Compound	Space group	System	Theory	Remark	Result	experiment
Nb2CP MAX phase	-	-	r2SCAN, from the optical spectrum	-	conduction-electron plasma energy 5.13 eV	-
monoclinic PbNb2O6	#15	-	an optimally tuned hybrid (PBE-based)	-	tuned percentage of short-range HF exchange 20.2 %; position variance ⟨r²⟩ − ⟨r⟩² of the tuning Wannier function 1.21 Å²	-
CuAu-I-type Ga2SbAs	-	-	G0W0 with spin-orbit coupling	-	computed bandgap 0.51 eV	GaAs0.5Sb0.5 (alloy, F-43m): band gap = 0.81 eV
orthorhombic Sc4As3Se	#65	-	r²SCAN	-	λ × mean-squared phonon energy from r2SCAN (SOC correction included, if any) 115 meV²; logarithmic average phonon frequency ω_log in r2SCAN, including any spin-orbit correction 23.7 meV; depairing current density Jd of the defect-free crystal 0.00 MA/cm²	-
triclinic Na2Ni3O5	#2	-	r2SCAN+U	-	formation enthalpy -1.32 eV per atom	-
TlYS2	R-3m	-	r2SCAN+rVV10	-	volume per atom 25.8 Å³/atom	-
tetragonal In2CS	#122	-	Boltzmann equation in r2SCAN	-	fraction of the phonon thermal conductivity carried by interband tunneling at 300 K (r2SCAN BTE) 0.73 %; anisotropy factor κ_lat(max)/κ_lat(min) at T = 300 K from the BTE with the r2SCAN meta-GGA 1.11; 300 K lattice thermal conductivity (LTC) in the lowest-κ direction from r2SCAN Boltzmann transport calculations 14.96 W/mK; r2SCAN average phonon linewidth-to-frequency ratio at 300 K 0.7 %; κl,avg at T = 300 K (r²SCAN) 15.53 W/mK	-
orthorhombic Sr3Au	#63	-	r2SCAN, from the Fermi surface	-	average plasma frequency ωp 2.99 eV	-
tetragonal CuBe2GaTe4	#82	temperature: 300	Boltzmann equation in r2SCAN+rVV10	-	average lattice thermal conductivity at 300 K from the Boltzmann transport equation with r2SCAN 18.95 W/mK; 300 K lattice thermal conductivity (LTC) in the lowest-κ direction from r2SCAN Boltzmann transport calculations 18.01 W/mK; anisotropy factor κ_lat(max)/κ_lat(min) at T = 300 K from the BTE with the r2SCAN meta-GGA 1.08; r2SCAN+vdW average phonon linewidth-to-frequency ratio at 300 K 0.7 %; coherence fraction κC/(κP + κC) at 300 K in vdW-corrected r2SCAN 0.27 %	-
Co3PtO6	P2/m	-	r²SCAN	-	crystallographic density Dx 7.89 g/cc; formation energy with respect to competing phases 110 meV atom⁻¹; cohesive energy (E_coh) 4.73 eV per atom	-
hexagonal Hf2InN	#194	-	Boltzmann equation in r2SCAN	-	fraction of the phonon thermal conductivity carried by interband tunneling at 300 K (r2SCAN BTE) 0.48 %; r2SCAN Boltzmann-equation mean phonon linewidth relative to frequency at 300 K 0.75 %	-
orthorhombic Y3GaO6	#36	-	r2SCAN0, of the electrons alone, at long wavelengths	-	linear birefringence 0.034; real part of the refractive index 1.872	-
Ba2CrTaO6	P63/mmc	temperature: 300, mass of: Ta, mass: 92.9	Boltzmann equation in r2SCAN+U, with Ta's mass set to 92.9	-	average frequency-normalised phonon broadening at 300 K from Boltzmann transport in r2SCAN+U with a modified mass for one element 1.41 %; coherence fraction κC/κL at 300 K (r2SCAN+U, BTE, one element's mass changed) 8.66 %; 4ph share of the total scattering rate of heat-carrying phonons at 300 K (r2SCAN+U phonon BTE, mass substitution on one element) 4.5 %; phonon mean free path at 50% cumulative lattice thermal conductivity at 300 K (BTE, r2SCAN+U, one element's mass changed) 88.0 nm	-
tetragonal Pt5Au4	#139	(211) surface	r²SCAN	-	surface energy per unit area 1.46 J/m²	-
monoclinic K2NdP5O15	#9	-	DD-r2SCANH	4f levels left out	computed bandgap 9.71 eV	-
tetragonal La2ReO5	#87	-	DD-r2SCANH with spin-orbit coupling	-	Eg^dir − Eg (DD-r2SCANH) 0.01 eV	-
cubic Hg7In	#225	-	r²SCAN	-	magnetic moment 0.00 μB/atom	-
trigonal TlTaTeO6	#149	(0001) surface	r²SCAN	-	surface energy per unit area 0.16 J/m²	-
rhombohedral Y4Ti3SnO14	#166	-	r²SCAN	-	ω_max(Γ) without LO-TO splitting 784 cm-1	-
hexagonal LuCo3Be2	#191	(30-31) surface	r²SCAN	-	workfunction 3.97 eV	-
D019 Ti3In	-	-	r²SCAN	-	λ × mean-squared phonon energy from r2SCAN (SOC correction included, if any) 150 meV²; logarithmic average phonon frequency ω_log 19.2 meV	-
monoclinic LiNb3O8	#14	-	r²SCAN	-	incompressibility 106 GPa	-
orthorhombic YCoNi	#74	-	r²SCAN	-	modulus of elasticity in shear 35 GPa; Young's modulus 96 GPa	-
rhombohedral HgZn4S5	#160	(11-20) surface	r2SCAN+rVV10	-	VBM depth below vacuum 6.05 eV	-
tetragonal LiMg2InTe4	#121	-	HSE06+D3	-	formation enthalpy -0.84 eV per atom	-
cubic Zr3SiO8	#215	-	r²SCAN	-	crystallographic density Dx 5.61 g/cc; formation energy with respect to competing phases 53 meV atom⁻¹; cohesive energy (E_coh) 7.23 eV per atom	-
cubic Sr4SiP4	#218	-	r2SCAN+rVV10	-	volume per atom 26.5 Å³/atom	-
cubic ZnIn5S8	#216	spin-orbit: if heavy	r²SCAN	-	ρph(300 K) along the best-conducting direction (r2SCAN, SOC-corrected where applicable) 72.28 μΩ·cm; ratio of worst-direction to best-direction resistivity in r2SCAN, after any SOC correction 1.00; phonon-limited resistivity at 77 K from the Ziman formula (r2SCAN, including any spin-orbit correction) 10.99 μΩ·cm; phonon-limited TCR at 300 K (r2SCAN, including any SOC correction) 0.371 % per K; r2SCAN Drude scattering time τ of electrons at 300 K, including any SOC correction 8.0 fs; plasma energy ħω_p (r2SCAN) 2.91 eV	-
monoclinic LaCoN3	#12	-	Boltzmann equation in r2SCAN	-	fraction of the phonon thermal conductivity carried by interband tunneling at 300 K (r2SCAN BTE) 6.47 %; anisotropy factor κ_lat(max)/κ_lat(min) at T = 300 K from the BTE with the r2SCAN meta-GGA 1.75; 300 K lattice thermal conductivity (LTC) in the lowest-κ direction from r2SCAN Boltzmann transport calculations 2.29 W/mK; r2SCAN Boltzmann-equation mean phonon linewidth relative to frequency at 300 K 3.40 %; κl,avg at T = 300 K (r²SCAN) 2.9 W/mK	-
trigonal SbTe2	#164	-	r2SCAN, from the Fermi surface	-	average plasma frequency ωp 7.36 eV	-
rhombohedral HgIn4P4S	#160	-	HSE	-	computed bandgap 1.17 eV	-
monoclinic Cs4Rb2O	#11	(10-1) surface	r²SCAN	-	workfunction 1.93 eV	-